With BEEF-vdW, we obtain for AuCuIn4 (P4/mmm) a calculated band gap of 0.00 eV.
With DD-RSH-CAM, we obtain for TiW2O8 (C2/m) (at the lattice parameters of ZrW2O8) a calculated band gap of 5.03 eV.
With optB88-vdW, we obtain for TiAlC2 (P3m1) (at the lattice parameters of WAlC2) a calculated band gap of 0.00 eV.
With DD-PBE0, we obtain for Ca2Ga4Se7S (Pm) a calculated band gap of 2.88 eV.
With DFT-PBEsol, we obtain for LaYGaSn (Amm2) a calculated band gap of 0.00 eV.
Calculations on α-Ga2O3 (R-3c) (under uniaxial strain of +3% in the [1-100] direction) with DFT-r2SCAN yield a calculated band gap of 3.37 eV. As measured, unstrained Ga2O3 (α, corundum, R-3c) has a band gap of 5.1 eV.
With HSE12s, we obtain for ZrCu2Ga (P4/mmm) a calculated band gap of 0.00 eV.
Calculations on TiRuTe (F-43m) (at the lattice parameters of ZrRuTe) with HSE12 yield a calculated band gap of 1.47 eV.
Calculations on YAuTe2 (R-3m) with evGW0@PBEsol yield a calculated band gap of 1.68 eV.
Calculations on MoCr8 (I4/mmm) with DFT-HSE06 yield a calculated band gap of 0.00 eV.
Calculations on SrPdCuGe2 (I-4m2) with DFT-PBEsol yield a calculated band gap of 0.00 eV.
With PBEsol+SOC, we obtain for TaRhNiMn (I-4m2) (remark: not the ground state) a calculated band gap of 0.00 eV.
Calculations on VZn (P21/m) (on the lattice of VCu) with DFT-HSE06 yield a calculated band gap of 0.00 eV.
With r2SCAN+D3(BJ), we obtain for CsHO (Cmc21) (+3% biaxial strain in the (001) plane) a calculated band gap of 4.46 eV.
Calculations on Mn2C (I4/mcm) with DFT-HSE06 (remark: doubtful: it relaxed to a cell whose proportions differ from the given one's by over 8%) yield a calculated band gap of 0.00 eV.
Calculations on Mg3BeN2O (P4/mmm) with GW (G0W0@HSE06) yield a calculated band gap of 3.22 eV.